SevenNet-l3i5 (machine-learned potential) gives ordered Hg0.5Zn0.5S in Cm a lowest q = 0 optical phonon frequency ν_opt (minus sign if imaginary) of 23.86 cm⁻¹. PET-OMat-S (machine-learned potential) predicts that ZrWTe8 in P422 has a lowest q = 0 optical phonon frequency ν_opt (minus sign if imaginary) of 63.89 cm⁻¹. DFT (PBEsol) predicts that α-GaN has a lowest q = 0 optical phonon frequency ν_opt (minus sign if imaginary) of 136.6 cm⁻¹, a mean clamped-ion dielectric constant of 5.909 and a directionally averaged long-wavelength refractive index of 2.431. Measurements on GaN (P63mc) find an electronic permittivity of 5.35 (hexagonal, 298 K) and a refractive index of 2.4 (wurtzite, at 555 nm, 300 K). PET-OMat-S (machine-learned potential) gives strontiofluorite (SrF2) (-2% biaxial strain in the (110) plane) a lowest q = 0 optical phonon frequency ν_opt (minus sign if imaginary) of 198.8 cm⁻¹.